According to DFT (PBEsol), xenotime-type scandium arsenate (110) (7.1 Å film) has a surface energy of 0.83 J/m2.

At the DFT (r2SCAN) level, the (001) surface of SiSn (I213) (3.6 Å film, hydrogen-capped) shows a surface energy relative to the bulk and H2 molecules of 0.055 J/m².

According to hybrid DFT (HSE06), In2PSb (Cm) has an energy of formation of -0.24 eV/atom.

According to hybrid DFT (HSE06), Sc3In2Te6 (110) (C2/m, No. 12) (11.9 Å film) has an electron affinity of 4.58 eV.